Computed values

With r2SCAN with spin–orbit coupling, we obtain for LaN$_2$STa (P4mm, tetragonal) a magnitude of the valence-band spin splitting of 0.00 meV, a SOC-induced conduction-band spin splitting of 84 meV and a linear spin-splitting coefficient of the conduction band of 0.46 eV Å.